Compound & Symmetry & System & Method & Remark & Result \\
\hline
Sr$_{2}$Au$_{3}$Zn$_{4}$Sn & P$\bar{4}$m2 & neutral Zn vacancy defect (site 2 of 3), periodic cell with 30 atoms & HSE & - & N(E) within ~0.4 eV of E$_{F}$ 0.357 states/eV per atom \\
Y$_{8}$AsP$_{3}$Te$_{4}$ & R$\bar{3}$m & Lu atom occupying an Y lattice site (next to 1 As, 2 P and 3 Te), 1 out of 16 & GGA-PBEsol & - & N(E) within ~0.4 eV of E$_{F}$ 0.347 states/eV per atom \\
Ta$_{5}$NbAs$_{3}$P$_{3}$ & P3m1 & C atom occupying a P lattice site (site 1 of 3), 1 out of 9 & GGA-PBEsol & - & N(E) within ~0.4 eV of E$_{F}$ 0.272 states/eV per atom \\
Sc$_{2}$ZrNiCu$_{2}$Al$_{3}$ & Amm2 & neutral Zr antisite on the Cu site, periodic cell with 36 atoms & r²SCAN & - & N(E) within ~0.4 eV of E$_{F}$ 0.652 states/eV per atom \\
BaMn3O6 & C2/m & C substituting for O (site 6 of 7), 1 in 24 & GGA-PBEsol & not the ground state & N(E) within ~0.4 eV of E$_{F}$ 0.342 states/eV per atom; degree of spin polarisation around E$_{F}$ -9.48 %; cell spin magnetic moment 39.71 μB; maximum atom-resolved spin moment 3.058 μB \\
WOF$_{3}$ & - & vanadium atom occupying a W lattice site in a sheet, 1 out of 4 & r²SCAN & - & N(E) within ~0.4 eV of E$_{F}$ 0.233 states/eV per atom; degree of spin polarisation around E$_{F}$ 3.39 %; cell spin magnetic moment 0.230 μB; maximum atom-resolved spin moment 0.996 μB \\
VCrB$_{2}$ & Amm2 & W atom occupying a vanadium lattice site, 1 out of 7 & HSE12s & - & N(E) within ~0.4 eV of E$_{F}$ 0.327 states/eV per atom \\
HfAuZn4 & P6/mmm & neutral Au vacancy, 36-atom cell & r²SCAN & - & N(E) within ~0.4 eV of E$_{F}$ 0.349 states/eV per atom \\